Calculated properties

* AlCuTa (Amm2), at 2 GPa: r²SCAN longest distance from Ta to its first shell of neighbours 3.080 Å, change in volume -1.063 %
* Ti2TaZrSi4 (Pmm2), at 3 GPa: PBEsol longest distance from Ta to its first shell of neighbours 2.959 Å, change in volume -2.800 %
* B-Ta2O5 (C2/c), +2.4% biaxial strain in the (001) plane: r²SCAN longest distance from Ta to its first shell of neighbours 2.190 Å, strain normal to the (001) plane -1.804 %
* TaVCN (Pmm2), +1.5% uniaxial strain along [100]: r²SCAN longest distance from Ta to its first shell of neighbours 2.252 Å, mean transverse strain -0.238 %
* WVTaN3 (Amm2), +2.4% uniaxial strain along [001]: r²SCAN longest distance from Ta to its first shell of neighbours 2.194 Å, mean transverse strain -0.461 %
* VTa3O8 (P2/m), +1% biaxial strain in the (001) plane: PBE longest distance from Ta to its first shell of neighbours 2.141 Å, strain normal to the (001) plane -1.224 %
* Ta3Nb2C5 (C2/m), +2% biaxial strain in the (001) plane: PBEsol longest distance from Ta to its first shell of neighbours 2.257 Å, strain normal to the (001) plane -1.032 %
* TaNbC2 (C2/m), +0.8% uniaxial strain along [001]: r²SCAN longest distance from Ta to its first shell of neighbours 2.240 Å, mean transverse strain -0.196 %
* Ta2Mo3Co3 (Amm2), at 9 GPa: PBE longest distance from Ta to its first shell of neighbours 3.084 Å, change in volume -3.681 %
* aluminum orthotantalate (Pbcn): PBEsol longest distance from Ta to its first shell of neighbours 2.077 Å
* W2NbTaC2N2 (Pmm2): r²SCAN longest distance from Ta to its first shell of neighbours 2.218 Å
* Mo4W4Nb3Ta (Cm), -3% uniaxial strain along [100]: PBE longest distance from Ta to its first shell of neighbours 2.847 Å, mean transverse strain 0.999 %
* W3Ta2Ge5Si5 (Cm), -1.2% uniaxial strain along [010]: PBEsol longest distance from Ta to its first shell of neighbours 2.744 Å, mean transverse strain 0.154 %
* NbTaLi8K2O10 (P1): LDA longest distance from Ta to its first shell of neighbours 2.282 Å
* VTa3S10 (Pmm2), at 3 GPa: PBE longest distance from Ta to its first shell of neighbours 2.627 Å, change in volume -3.362 %
* W3Ta2 (Fmmm), -2% uniaxial strain along [100]: PBEsol longest distance from Ta to its first shell of neighbours 3.322 Å, mean transverse strain 0.617 %
* W2Ta (Fmmm), -1% uniaxial strain along [100]: PBEsol longest distance from Ta to its first shell of neighbours 2.778 Å, mean transverse strain 0.308 %
* Ta3NbC4 (Pmmm), +1.5% uniaxial strain along [001]: PBE longest distance from Ta to its first shell of neighbours 2.259 Å, mean transverse strain -0.355 %
* W3Ta2N5 (Cm), +1.5% biaxial strain in the (010) plane: r²SCAN longest distance from Ta to its first shell of neighbours 2.253 Å, strain normal to the (010) plane -0.895 %
* TaNbO5 (P21/m), +3.6% biaxial strain in the (001) plane: PBEsol longest distance from Ta to its first shell of neighbours 2.104 Å, strain normal to the (001) plane -2.087 %
* Ti2TaHfSi4 (Pmmm), at 3 GPa: PBEsol longest distance from Ta to its first shell of neighbours 2.847 Å, change in volume -1.993 %
* TaW (Cmme): r²SCAN longest distance from Ta to its first shell of neighbours 3.312 Å
* Nb3Ta2HfC6 (Cm), -1.5% biaxial strain in the (100) plane: PBEsol longest distance from Ta to its first shell of neighbours 2.217 Å, strain normal to the (100) plane 1.069 %
* TaBiPb2O6 (Amm2), -2.25% biaxial strain in the (001) plane: PBEsol longest distance from Ta to its first shell of neighbours 1.895 Å, strain normal to the (001) plane 4.248 %